{"formula": "C_O-H complex near the a-SiO2/a-InGaZnO4 interface", "case": "depth in a-SiO2 = 1.2 Å, relative to interface 1", "xc": "TASK", "remark": "one site in one model; one charge is only metastable; the passivant doesn't stay bonded at the defect; includes a wider rearrangement of the stack; an unsure charge correction; the same calculation in HSE06 missed its lab check", "thermodynamic charge-state transition energy (+7/+5) measured from the valence band top of amorphous InGaZnO4 [eV]": -0.24}